Simulation summary

Formula	Space group	Case	Theory	Remark	Result
AlN, layered hexagonal, buckling suppressed by constraint, Y dopant on 33.3% of cation sites	-	in-plane lattice fixed to that of wurtzite (0001) at -2% biaxial strain, one Al₃₂Y₁₆N₄₈ special quasirandom structure	r2SCAN+rVV10	-	effective coordination of Al atoms 3.4; mean Al bond length 1.830 Å; effective coordination of Y atoms 4.0; mean Y bond length 2.181 Å; effective coordination of N atoms 2.8; mean N bond length 1.864 Å
V_O near the interface of amorphous HfO₂ deposited on monolayer WS₂	-	4.3 Å deep in amorphous HfO₂ from interface 2, site coordinated to 4 Hf, E_F = 0 measured from the VBM of 1L WS₂, molecular O₂ reference	HSE06+D3(BJ)	one site in one model; not checked against measurements	defect formation energy in charge state +1 3.21 eV; defect formation energy in charge state 0 5.78 eV
reaction Ni(EtCp)2* → Ni(EtCp)* + (EtCp)* on Ni/Si-terminated NiSi(111) precovered with 2.6 H per nm²	-	simulation cell of 1.54 nm² in the surface plane	RPBE//rev-vdW-DF2	any barrier to entering the layer is left out; DFT didn't follow the whole path	transition-state level on the energy profile, with the gas-phase reactant as zero 1.49 eV
orthorhombic molybdenum mononitride	Pnma, No. 62	P interstitial (Pᵢ), competing low-energy geometry, P_N plus the kicked-out N in an off-lattice position, P coordination: 6 Mo + 7 N, d(P–nearest ideal N site) = 0.07 Å	PBEsol on rescaled r2SCAN geometries	not checked against measurements; the small cell strains the interstitial, raising its energy	E − E_ref (no ZPE, ref. = most stable site in r2SCAN, with P adjacent to 6 Mo + 7 N and host N moved off-lattice) 0.40 eV
α-cristobalite SiO₂(101) with a single-silanol density of 4.9 nm⁻²	-	band of the Ru-C stretch of CH bonded to two C and Ru (2 modes per cell) at the reacting site before the step O-Ru(EtCp)* + N2H4 → O-Ru(NHNH2)* + EtCpH (earlier: Ru(EtCp)(dmpd) binds at O-H and loses dmpd as Hdmpd; dmpd = 2,4-dimethylpentadienyl), lateral cell size 1.6 nm²	rev-vdW-DF2	-	mean bond distance of the stretching bonds 2.113 Å
wurtzite AlN	P63mc	Zn on Al's site next to a vacancy of N, charge +2	r2SCAN meta-GGA	such values missed their lab check	initial-state N 1s core-level binding energy shift relative to the pristine crystal, averaged over 2 atoms at 2.4 Å from the defect center (lower value of 2 inequivalent site types at that distance) 0.67 eV; N 1s BE shift vs. defect-free bulk in the initial-state approximation (single atom 2.4 Å from the defect centre, higher-valued of 2 environments at this distance) 0.81 eV; N 1s ΔBE (initial state, defective minus perfect crystal, 2-atom average at 3.3 Å from the defect center) 1.35 eV; N 1s initial-state CLS (binding-energy scale, perfect-crystal reference) of one atom at a distance of 3.8 Å from the defect centre 1.10 eV; N 1s ΔBE (initial state, defective minus perfect crystal, 2-atom average at 4.1 Å from the defect center) 1.30 eV; N 1s initial-state CLS (binding-energy scale, perfect-crystal reference) of one atom at a distance of 5.3 Å from the defect centre 1.54 eV
rock salt GaN with Zn on 4.17% of the cation sites and Ge on 4.17% of the cation sites	-	stress-free, one quasi-random Ga44Zn2Ge2N48 cell	r2SCAN+rVV10	-	effective coordination of Ga atoms 6.0; mean Ga bond length 2.104 Å; effective coordination of Ge atoms 6.0; mean Ge bond length 2.034 Å; effective coordination of Zn atoms 6.0; mean Zn bond length 2.185 Å
orthorhombic silicon carbodiimide nitride	Aea2, No. 41	Ru on the C site (Ru_C)	r2SCAN with HSE06 band edges	-	zero-phonon transition energy for electron capture by the q = 0 defect 3.06 eV; reorganization energy for electron capture by the q = 0 defect 1.61 eV; average phonon energy ⟨ħω⟩ for electron trapping at a defect of charge 0 50 meV; S (Huang–Rhys, lower bound) for e⁻ capture at q = 0 32.1; classical energy barrier to non-radiative electron capture by the defect in charge state 0 0.33 eV; emission bandwidth at 300 K for electron capture by a center of charge 0 0.77 eV
HI adsorbed on Ru(0001) with a precoverage of 2.9 PF₃ nm⁻²	-	simulation cell of 1.02 nm² in the surface plane	optB88-vdW//rev-vdW-DF2	the same calculation in rev-vdW-DF2 missed its lab check on clean surfaces	adsorption energy, with more negative values meaning stronger binding -0.99 eV
H/Si(111) at 1 ML on top Si sites with 7.8 H atoms per nm² swapped for F	-	one impact of a neutral 25 eV Ar atom, perpendicular incidence, path 1.72 Å from F lying 1.6 Å above the top and 1.72 Å from Si lying at the top itself, slab temperature 0 K	r2SCAN molecular dynamics	the slab is thin for this impact; one trajectory, not a mean	final E_k(remaining atoms) at t = 413 fs 4.30 eV; ΔE_pot at end of run (413 fs) 13.36 eV; total energy absorbed by the damping that represents the bulk at the final time of 413 fs 5.95 eV
SiO₂/4H-SiC stack with (0001) and (000-1) interfaces	-	Si atom (bonded to 1 H at 1.44 Å and 3 O at 1.61 to 1.64 Å; bonded to the added H; 2.6 Å into the amorphous SiO2 from the interface at the Si face (0001) of 4H-SiC) at an O vacancy with added 2 H (charge 0; 1.0 Å into the amorphous SiO2 from the interface at the Si face (0001) of 4H-SiC) in a stack	r2SCAN ΔSCF on HSE06 geometries	atoms' shifts narrowly missed their lab check; one small model of the interface; the frozen core made Si's shifts 12% too large in test molecules; includes this model's interface dipole	Si 2p core-level shift relative to the mean binding energy inside defect-free 4H-SiC 1.53 eV
reaction 3 NiCp(NO)(g) + AlCl3(g) → Ni3Al(s) + 6 C2H2(g) + 3 CO(g) + 3/2 N2(g) + 3 HCl(g)	-	-	RPBE//rev-vdW-DF2	this method missed its lab check, putting depositions too far uphill	electronic energy change of the reaction, ΔE 10.22 eV; Gibbs reaction energy at 200 °C, all gases at 1 bar each 2.05 eV; Gibbs reaction energy at 300 °C, all gases at 1 bar each 0.56 eV; Gibbs reaction energy at 400 °C, all gases at 1 bar each -0.95 eV
hexagonal La2O3	P-3m1	Zr on La's site next to interstitial H, charge 0, C1 but nearly Cs symmetry, local vibrational mode: the 3rd highest of 5	r2SCAN meta-GGA	the structure may be metastable in r2SCAN	change in harmonic wavenumber upon deuteration at the defect's H site -197.4 cm⁻¹; harmonic H/D frequency ratio with the defect's H replaced by D 1.318
amorphous In-Ga-Zn-O (In:Ga:Zn = 5:1:3)	-	Zn atom (bonded to 4 O; 3.86 Å from the defect) at interstitial H (charge +1; as a hydroxyl; nearest metals Zn at 2.4 Å, Ga at 2.4 Å, In at 2.4 Å, In at 2.5 Å and Zn at 2.6 Å)	r2SCAN meta-GGA	not checked against measurements; a learned potential made the glass; without the cell's charged background, about 0.2 eV higher per unit of positive charge; with the core hole its sign may differ	Zn 1s binding energy shift without final-state effects, relative to the Zn average in the defect-free film 0.42 eV; change in the atom's initial-state Zn 1s binding energy on introducing the defect 0.04 eV
intermediate 2 of the In(OH)F(H₂O)-OIn(OH)₂(H₂O) + HF₂⁻ reaction in water (In–O scission, cluster model of In₂O₃)	-	3 further explicit waters, etchant at 1 mol/L, a path on which the metal first binds the new group; at this point: with the bond whole and a new group other than water on the metal	ωB97M-V/SMD//B3LYP-D4	-	WBI(In–O_leaving) 0.37; q_IAO(central In) 1.62 e; leaving-oxygen IAO charge -0.91 e
a-InZnO (In:Zn = 1:5)	-	In atom (bonded to 6 O; 3.84 Å from the defect) at an O vacancy holding two H (charge 0; as two H on metals; the missing O was bonded to 2 In and 2 Zn; nearest metals Zn at 2.1 Å, Zn at 2.1 Å, In at 2.2 Å, In at 2.8 Å and Zn at 3.2 Å)	HSE06 on r2SCAN geometries	such values missed their lab check, which had only other elements; a learned potential made the glass	quadrupole coupling constant C_Q of ¹¹⁵In -360 MHz
CH₃NCCH₂ on the Al-terminated (101̄1) surface of Ni₂Al₃	-	-	rev-vdW-DF2	-	d_min(C–Al), adsorbate C to surface Al 2.04 Å; d_min(N–Al), adsorbate N to surface Al 1.95 Å; longest C-H bond length in the adsorbate 1.11 Å; C–C bond length in the adsorbate 1.43 Å; longest C-N bond length in the adsorbate 1.47 Å
ligand dissociation step (cyclo[C(CHCH₃)CHCHCHCH])Ir(CHD)(ad) → cyclo[C(CHCH₃)CHCHCHCH](ad) + Ir(CHD)(ad) on the (211) facet of Ir	-	chd: 1,3-cyclohexadiene	harmonic transition-state theory on rev-vdW-DF2	this method missed its lab check on barriers; an adsorbate's ring lies on the surface, and has nearly left its metal; an earlier saddle may be higher; no saddle, and the path may rise further	log10 k_fwd (s⁻¹) at 200 °C 11.6; log10 k_fwd (s⁻¹) at 300 °C 11.8; log10 k_fwd (s⁻¹) at 400 °C 11.9
hydroxylated (0001) surface of α-Al₂O₃ at a bridging OH coverage of 15.3 nm⁻²	-	band of the Al-O stretch of OH bonded to two Al and Hf (the higher in wavenumber of 2 such; one mode per cell) at the reacting site before the step O-H* + (O)2HfCl2* → (O)3HfCl* + HCl (earlier: HfCl4 binds at O-H and loses Cl as HCl, then the grafted group loses Cl as HCl to another O-H), lateral cell size 1.4 nm²	r2SCAN+rVV10	not checked against measurements; less sure, as it couples to atoms that were held	IR intensity per cell with the field normal to the surface 28 km/mol
free-standing (1̄11) slab of monoclinic (P21/c) ZrO₂ with 6 cation layers	-	adsorbate 2 H₂O on each face, 1 Sr on Zr site(s) and 1 O vacancy per 44 Å² surface cell, dopants in the second cation layer from a face	r2SCAN+rVV10	not checked against measurements	average effective coordination number of Sr 7.5; mean strontium bond length ⟨d⟩ 2.476 Å; average Bader charge of Sr 1.60 e; distance from the O vacancy to the nearest Sr atom 3.67 Å; average change in bond vectors far from the dopants 0.02 Å
amorphous In-Ga-Zn-O (In:Ga:Zn = 1:1:2)	-	Zn atom (neighbours O at 1.91, 1.92 and 1.99 Å; nearest metal Zn at 2.74 Å; 2.15 Å from the defect) with the most spin in its sphere at an O vacancy with one H 4.3 Å away (charge 0; as H on metal; the missing O was bonded to 2 In and 2 Zn; the metals nearest to the vacant site are Zn at 1.9 Å, In at 2.1 Å, Zn at 2.2 Å, Zn at 2.6 Å and Zn at 3.2 Å)	r2SCAN meta-GGA	not checked against measurements; a learned potential made the glass; it may ionize in a larger cell; the isotropic part lacks core polarization; this form is never the stable one in HSE06	isotropic ⁶⁷Zn hyperfine coupling constant 183 MHz; ⁶⁷Zn hyperfine tensor eigenvalue closest to zero 175 MHz; principal value of A(⁶⁷Zn) with the second-largest magnitude 177 MHz; principal ⁶⁷Zn hyperfine coupling constant of largest magnitude 196 MHz
C on O's site with added F near the interface of amorphous SiO₂ on amorphous InGaZnO₄ (model 2)	-	depth in a-InGaZnO₄ = 3.7 Å, relative to interface 1	r2SCAN meta-GGA	one site in one model; includes a wider rearrangement of the stack; an unsure charge correction; not checked against measurements	passivation reaction energy at the midgap Fermi level of amorphous InGaZnO₄, chemical potential set by F₂ molecules (negative if exothermic) -3.61 eV; E_reaction (passivation by HF, −1/2 H₂) at E_F = E_midgap of a-InGaZnO₄, negative for exothermic -0.79 eV
WSi2	I4/mmm	Fe on W's site	r2SCAN meta-GGA	-	Fe Bader charge 0.13 e; Fe site moment, m(Fe) 1.88 μB; V_rel -3.1 Å³; minimum Fe-Si distance 2.57 Å; minimum Fe-W distance 3.22 Å
germanium	-	In at a substitutional site next to a F interstitial (In_Ge–Fᵢ), energetically preferred configuration in each charge state	DD-r2SCAN	-	defect relaxation volume for q = 0 25.7 Å³; min. slope of formation energy vs. (001) biaxial tensile strain across orientational variants of the defect, charge 0 -156 meV/%; max. slope of formation energy vs. (001) biaxial tensile strain across orientational variants of the defect, charge 0 -150 meV/%; strain sensitivity of the defect formation energy under [110] uniaxial tensile stress, signed minimum over orientations (q = 0) -101 meV/%; maximum ∂E_form/∂ε over orientations, uniaxial tension along [110] with lateral relaxation, charge state 0 -52 meV/%